{"formula": "CH2OH on Rh(111) with 11.9 preadsorbed F atoms per nm²", "case": "1.01 nm² cell", "xc": "rev-vdW-DF2", "remark": "includes a transfer of charge that depends on the cell, and is probably overstated", "C-H bond length within the adsorbate [Å]": 1.09, "C-O bond length within the adsorbate [Å]": 1.28, "O-H bond length within the adsorbate [Å]": 1.01}
{"formula": "Co(acac)3 adsorbed on Co/Si-terminated CoSi(100) precovered with 20.5 Co per nm²", "case": "1.56 nm² cell, acac: acetylacetonate", "xc": "rev-vdW-DF2", "C-H bond length within the adsorbate [Å]": 1.19}